First-principles data

formula & space group & case & method & remark & result & measured \\
\hline
orthorhombic Sr$_2$CaWO$_6$ & Pmmn, orthorhombic & - & PW91 & doubtful: it includes the strain energy of another functional's geometry & energy of formation -2.80 eV per atom & - \\
trigonal In$_4$Te$_2$SeS & P3m1, trigonal & ε$_{biax}$ = -1.5% in the (0001) plane & PBE0 & - & calculated band gap 1.57 eV & - \\
tetragonal WNb$_3$ & P4/mmm, tetragonal & ε$_{biax}$ = +0.8% in the (100) plane & PET-OMat-S (machine-learned potential) & - & energy relative to the unstrained cell 0.526 meV/atom; mean in-plane stress, positive in tension 0.700 GPa & - \\
orthorhombic HfSi$_2$O$_6$ & C222, orthorhombic & [010] axis strained uniaxially by +1% & HSE06@PBE & - & calculated smallest direct gap 6.865 eV & - \\
rhombohedral BiSb$_3$Se$_3$Te$_3$ & R3m, rhombohedral & - & PET-MAD-S 1.6+D3(BJ) (machine-learned potential) & - & lowest optical phonon at the zone centre (negative if imaginary) 17.89 cm⁻¹ & - \\
rock-salt zirconium nitride & Fm$\bar{3}$m, cubic & ε$_{biax}$ = -0.75% in the (001) plane & PET-MAD-S 1.6 (machine-learned potential) & - & lowest optical phonon at the zone centre (negative if imaginary) 470.1 cm⁻¹ & - \\
trigonal GaInSb$_2$ & P3m1, trigonal & - & PBE+D3 & - & density of states within about 0.2 eV of the Fermi level 0.020 states/eV per atom & - \\
trigonal In$_2$BPSb$_2$ & P3m1, trigonal & - & PBEsol+D3(BJ) & - & volume 24.9 Å³ per atom & - \\
CsBaI3 & Pm-3m & - & GGA-PBE & - & volume 61.7 Å³ per atom & - \\
WMoS$_4$ & - & ultrathin sheet, biaxial in-plane strain ε = +1% & GGA-PBE & - & calculated smallest direct gap 1.602 eV & - \\
TiTaO4 & P-4m2 & - & GGA-PBEsol & - & volume 10.1 Å³ per atom & - \\
cubic potassium hexachlorostannate & Fm$\bar{3}$m, cubic & - & LDA & - & lattice constant a 9.623 Å; density 3.053 g/cm³; mean distance to the nearest neighbour 2.634 Å & a = 9.98 Å (K2PtCl6 type), density = 2.71 g/cm³ (cubic) \\